DFT results

lanthanum manganese rhodium antimonide (La2MnRh3Sb4) in C222, Co(Rh) (5-fold site), substituted fraction x = 1/9 | SevenNet-l3i5 (machine-learned potential) | substitution energy E_sub: 0.6 eV